Simulation summary

compound	space group	theory	result
Ag2MnSbS4	Pmn21, No. 31	DFT (r2SCAN)	number of 5p electrons per antimony atom in filled states 2.4; number of 3p electrons per sulfur atom in filled states 4.8; centre of gravity of the occupied S 3p states with respect to the Fermi energy -3.37 eV
SrB2Se4	P21/c, No. 14	DFT (r2SCAN)	number of 2p electrons per boron atom in filled states 2.3; number of 4p electrons per selenium atom in filled states 4.5; occupied Se 4p band center relative to the valence band maximum -2.72 eV
BaPtInSn2	Imm2	DFT (r2SCAN)	number of 5p electrons per indium atom in filled states 2.2; centre of gravity of the occupied In 5p states with respect to the Fermi energy -3.09 eV; number of 5s electrons per tin atom in filled states 1.5; centre of gravity of the occupied Sn 5s states with respect to the Fermi energy -7.22 eV; number of 5p electrons per tin atom in filled states 2.8; centre of gravity of the occupied Sn 5p states with respect to the Fermi energy -2.80 eV
Ba6Cu2Sn7 intermetallic	C2/m, No. 12	DFT (r2SCAN)	number of 5p electrons per barium atom in filled states 6.0; centre of gravity of the occupied Ba 5p states with respect to the Fermi energy -13.69 eV; number of 3d electrons per copper atom in filled states 9.8; centre of gravity of the occupied Cu 3d states with respect to the Fermi energy -2.61 eV; number of 5s electrons per tin atom in filled states 1.7; centre of gravity of the occupied Sn 5s states with respect to the Fermi energy -6.77 eV
YGa	Pm-3m	DFT (r2SCAN)	number of 4d electrons per yttrium atom in filled states 2.1; centre of gravity of the occupied Y 4d states with respect to the Fermi energy -2.32 eV; number of 4s electrons per gallium atom in filled states 1.2; centre of gravity of the occupied Ga 4s states with respect to the Fermi energy -6.53 eV; number of 4p electrons per gallium atom in filled states 2.2; centre of gravity of the occupied Ga 4p states with respect to the Fermi energy -2.19 eV
K3TeF	Pm-3m, No. 221	r2SCAN+rVV10	number of 3p electrons per potassium atom in filled states 6.0; occupied K 3p band center relative to the valence band maximum -13.57 eV; number of 5s electrons per tellurium atom in filled states 1.8; occupied Te 5s band center relative to the valence band maximum -8.94 eV; number of 5p electrons per tellurium atom in filled states 5.3; occupied Te 5p band center relative to the valence band maximum -0.53 eV
RaAl2Br8 (radium aluminum bromide)	P2/c, No. 13	r2SCAN+rVV10	number of 3p electrons per aluminum atom in filled states 1.6; number of 4p electrons per bromine atom in filled states 5.5; occupied Br 4p band center relative to the valence band maximum -1.35 eV
Sc5Zn2Sb (scandium zinc antimonide)	I4/mcm, No. 140	DFT (r2SCAN)	number of 3d electrons per scandium atom in filled states 2.0; centre of gravity of the occupied Sc 3d states with respect to the Fermi energy -1.47 eV; number of 3d electrons per zinc atom in filled states 9.9; centre of gravity of the occupied Zn 3d states with respect to the Fermi energy -7.32 eV; number of 5s electrons per antimony atom in filled states 1.6; centre of gravity of the occupied Sb 5s states with respect to the Fermi energy -10.27 eV
Hf2MoGa intermetallic	P4/mmm, No. 123	DFT (r2SCAN)	number of 5d electrons per hafnium atom in filled states 3.0; centre of gravity of the occupied Hf 5d states with respect to the Fermi energy -1.90 eV; number of 4d electrons per molybdenum atom in filled states 5.4; centre of gravity of the occupied Mo 4d states with respect to the Fermi energy -1.50 eV; number of 4s electrons per gallium atom in filled states 1.0; centre of gravity of the occupied Ga 4s states with respect to the Fermi energy -6.97 eV
TaMo2Se6	C2/m	r2SCAN+rVV10	number of 5d electrons per tantalum atom in filled states 3.7; number of 4d electrons per molybdenum atom in filled states 5.2; centre of gravity of the occupied Mo 4d states with respect to the Fermi energy -3.14 eV; number of 4p electrons per selenium atom in filled states 4.3; centre of gravity of the occupied Se 4p states with respect to the Fermi energy -3.55 eV
GaTe	C2/m	r2SCAN+rVV10	number of 4s electrons per gallium atom in filled states 1.2; occupied Ga 4s band center relative to the valence band maximum -6.99 eV; number of 4p electrons per gallium atom in filled states 1.9; number of 5s electrons per tellurium atom in filled states 1.7; occupied Te 5s band center relative to the valence band maximum -11.43 eV; number of 5p electrons per tellurium atom in filled states 4.2
BaLaGe (barium lanthanum germanide)	P4/nmm, No. 129	DFT (r2SCAN)	number of 5p electrons per barium atom in filled states 5.9; centre of gravity of the occupied Ba 5p states with respect to the Fermi energy -14.20 eV; number of 5d electrons per lanthanum atom in filled states 2.3; centre of gravity of the occupied La 5d states with respect to the Fermi energy -1.49 eV; number of 4f electrons per lanthanum atom in filled states 0.2; centre of gravity of the occupied La 4f states with respect to the Fermi energy -0.89 eV
Pd8Bi2Sb	Immm	DFT (r2SCAN)	number of 5s electrons per antimony atom in filled states 1.6; centre of gravity of the occupied Sb 5s states with respect to the Fermi energy -10.30 eV; number of 5p electrons per antimony atom in filled states 3.2; centre of gravity of the occupied Sb 5p states with respect to the Fermi energy -4.73 eV
Na2Cr(CO3)(PO4)	P21/m	r2SCAN+U	number of 2p electrons per oxygen atom in filled states 5.0; occupied O 2p band center relative to the valence band maximum -3.32 eV
Na2MnGeSe4	I-4, No. 82	r2SCAN+rVV10	number of 3d electrons per manganese atom in filled states 5.3; occupied Mn 3d band center relative to the valence band maximum -2.71 eV; number of 4s electrons per germanium atom in filled states 1.3; occupied Ge 4s band center relative to the valence band maximum -9.71 eV; number of 4p electrons per germanium atom in filled states 2.2; number of 4p electrons per selenium atom in filled states 4.8
K2Pt(CN)4Br2	P21/c, No. 14	DFT (r2SCAN)	number of 2p electrons per nitrogen atom in filled states 3.6; occupied N 2p band center relative to the valence band maximum -2.41 eV; number of 4p electrons per bromine atom in filled states 5.3; occupied Br 4p band center relative to the valence band maximum -1.03 eV
Mn2Co3Zn intermetallic	Cmmm, No. 65	DFT (r2SCAN)	number of 3d electrons per manganese atom in filled states 5.8; centre of gravity of the occupied Mn 3d states with respect to the Fermi energy -2.02 eV; number of 3d electrons per cobalt atom in filled states 7.9; centre of gravity of the occupied Co 3d states with respect to the Fermi energy -1.97 eV; number of 3d electrons per zinc atom in filled states 9.9; centre of gravity of the occupied Zn 3d states with respect to the Fermi energy -7.30 eV
PdCuAuIn intermetallic	F-43m, No. 216	DFT (r2SCAN)	number of 5s electrons per indium atom in filled states 1.2; centre of gravity of the occupied In 5s states with respect to the Fermi energy -6.66 eV; number of 5p electrons per indium atom in filled states 2.4; centre of gravity of the occupied In 5p states with respect to the Fermi energy -3.86 eV
Pd6Sn2Se (palladium tin selenide)	P-62m, No. 189	DFT (r2SCAN)	number of 4d electrons per palladium atom in filled states 9.3; centre of gravity of the occupied Pd 4d states with respect to the Fermi energy -3.12 eV; number of 5s electrons per tin atom in filled states 1.4; centre of gravity of the occupied Sn 5s states with respect to the Fermi energy -8.30 eV; number of 5p electrons per tin atom in filled states 2.6; centre of gravity of the occupied Sn 5p states with respect to the Fermi energy -4.14 eV
SrNiPdSn2 intermetallic	I-4m2, No. 119	DFT (r2SCAN)	number of 5p electrons per tin atom in filled states 3.1; centre of gravity of the occupied Sn 5p states with respect to the Fermi energy -2.73 eV
KPb2YBr8	P2/m	r2SCAN+rVV10	number of 4p electrons per bromine atom in filled states 5.5; occupied Br 4p band center relative to the valence band maximum -1.53 eV
La2AgAu3Ge4 (lanthanum silver gold germanide)	P-4m2, No. 115	DFT (r2SCAN)	number of 5d electrons per lanthanum atom in filled states 2.1; centre of gravity of the occupied La 5d states with respect to the Fermi energy -2.69 eV; number of 4f electrons per lanthanum atom in filled states 0.2; centre of gravity of the occupied La 4f states with respect to the Fermi energy -1.84 eV; number of 4d electrons per silver atom in filled states 9.7; centre of gravity of the occupied Ag 4d states with respect to the Fermi energy -5.23 eV
Ba2GeTe2F2	P-4m2, No. 115	r2SCAN+rVV10	number of 5s electrons per tellurium atom in filled states 1.8; occupied Te 5s band center relative to the valence band maximum -10.70 eV; number of 5p electrons per tellurium atom in filled states 4.8; occupied Te 5p band center relative to the valence band maximum -2.04 eV; number of 2p electrons per fluorine atom in filled states 5.7; occupied F 2p band center relative to the valence band maximum -5.66 eV
Cu3Sn3S8	R-3m	DFT (r2SCAN)	number of 3d electrons per copper atom in filled states 9.6; centre of gravity of the occupied Cu 3d states with respect to the Fermi energy -2.31 eV; number of 5s electrons per tin atom in filled states 1.2; centre of gravity of the occupied Sn 5s states with respect to the Fermi energy -8.73 eV; number of 5p electrons per tin atom in filled states 2.0; number of 3p electrons per sulfur atom in filled states 4.7